Computed values

Within r2SCAN, cadmium diffusing by the vacancy mechanism in tetragonal niobium nitride Nb4N3 (I4/mmm, #139) (Nb-substitutional, in a pair with V_Nb, rich limits at Δμ_i = 0 or zero vacancy formation energy, whichever is reached first, without other compounds) (remark: this method missed its lab check; diffusion in real samples may be far faster) is found to have an activation energy of diffusion with equilibrium vacancies (Nb-rich) of 5.01 eV and an activation energy of diffusion with equilibrium vacancies (N-rich) of 3.38 eV.

Rhodium diffusing by the vacancy mechanism in tetragonal Ru-Al compound Ru2Al3 (I4/mmm, #139) (from Rh_Al plus V_Al, ground-state pair has Rh moved to the Ru sublattice, rich-limit chemical potentials from the elements or vanishing vacancy formation energy, competing compounds neglected) was studied in r2SCAN (remark: this method missed its lab check; an upper bound; diffusion in real samples may be far faster), where its activation energy of diffusion with equilibrium vacancies (Ru-rich) equals 2.76 eV and its activation energy of diffusion with equilibrium vacancies (Al-rich) equals 4.03 eV.

Yttrium diffusing by the vacancy mechanism in cubic nickel disilicide (Fm-3m, #225) (Ni-substitutional, in a pair with V_Ni, rich limits at Δμ_i = 0 or zero vacancy formation energy, whichever is reached first, without other compounds) was studied in optB86b-vdW on r²SCAN geometries (remark: the same calculation in r2SCAN missed its lab check; diffusion in real samples may be far faster), where its activation energy of diffusion with equilibrium vacancies (Ni-rich) equals 2.71 eV and its activation energy of diffusion with equilibrium vacancies (Si-rich) equals 1.73 eV.

Beryllium diffusing by the vacancy mechanism in cubic niobium carbide (Fm-3m, #225) (Nb-substitutional, in a pair with V_Nb, rich limits at Δμ_i = 0 or zero vacancy formation energy, whichever is reached first, without other compounds) was studied in r2SCAN (remark: this method missed its lab check; diffusion in real samples may be far faster), where its activation energy of diffusion with equilibrium vacancies (Nb-rich) equals 6.49 eV and its activation energy of diffusion with equilibrium vacancies (C-rich) equals 6.42 eV.